Calculated properties

When SnMgCs2 (Cmcm) is calculated with hybrid DFT (HSE06), the volume is 48 A^3/atom. We ran AM05 on a C_i^{0} center in CrMoW2N4 (P-6m2) (32-atom cell) and found that its average DOS within approximately ±0.4 eV of the Fermi level is 0.496 states/eV per atom. When GaZnCa6 (I4/mmm) is calculated with DFT (PBEsol) (remark: without LO-TO splitting), the highest Γ-point phonon frequency is 184 cm⁻¹. When the (010) surface of AgInSeTe (Cc) (4.4 Å film) is calculated with DFT (r2SCAN), the theoretical electronic band gap is 2.2 eV. We ran hybrid DFT (HSE06) on a Nb_V center (site 1 of 2) in Cr5V3 (Cmmm) (1 in 12) and found that its substitution energy is 0.7 eV. When a Va_Ag^{0} center in Ag3Pd2Pt (P-3m1) (36-atom cell) is calculated with hybrid DFT (HSE06), the average DOS within approximately ±0.4 eV of the Fermi level is 0.484 states/eV per atom. When the Heusler AlCu2Sc(110) surface (4.3 Å film) is calculated with DFT (PBEsol), the average DOS within approximately ±0.2 eV of the Fermi level is 0.500 states/eV per atom. When fluorite-type CoSi2 (Fm-3m) is calculated with r2SCAN+rVV10, the average DOS within approximately ±0.4 eV of the Fermi level is 0.337 states/eV per atom.